{"formula": "BiSb₃Se₂Te₄", "sg": "Cm, monoclinic", "xc": "DFT-HSE06", "remark": "doubtful: the gap is so narrow that the bands may be crossed or inverted", "calculated E_gap [eV]": 0.03}
{"formula": "CsKSnCl₆", "sg": "F4̄3m, cubic", "xc": "PET-MAD-S 1.6 (machine-learned potential)", "E_form [eV/atom]": -1.76}
{"formula": "Pb₄S₃Se", "sg": "R3̄m, rhombohedral", "case": "(101̄0)-oriented surface, 6.2 Å thick layer", "xc": "DFT-HSE06", "VBM depth below vacuum [eV]": 5.00}
{"formula": "TaV₄", "sg": "C2/m, monoclinic", "xc": "DFT-PBE", "minimum atomic pair distance r_min [angstrom]": 2.527}
{"formula": "LiBiCl₂Br₂", "sg": "Cmmm, orthorhombic", "case": "two-dimensional crystal, 5 ML", "xc": "r2SCAN+rVV10", "electron affinity [eV]": 4.02}
{"formula": "Nb₂W₂Se₅Te₃", "sg": "P3m1, trigonal", "case": "neutral Se monovacancy (site 5 of 5), 36-atom simulation cell", "xc": "TPSS", "mean density of states in a window of roughly ±0.4 eV centred on EF [states/eV per atom]": 0.404}
{"formula": "CoPdSi₂", "sg": "P2₁, monoclinic", "xc": "SevenNet-0 (machine-learned potential)", "frequency of the lowest Γ-point optical mode (negative values denote imaginary frequencies) [cm-1]": 93.21}
{"formula": "In₃AlAs₂PSb", "sg": "Amm2, orthorhombic", "xc": "DFT-HSE06", "remark": "doubtful: it includes the strain energy of another functional's geometry", "ΔH_mix relative to In₃AlP₃Sb (Amm2) and In₃AlAs₃Sb (Amm2) [meV/atom]": 1.667}